Simulation summary

YHBrI in P6₃mc / rVV10 / C13: 9.88 GPa / C33: 36.51 GPa / C44: 7.60 GPa / νH: 0.262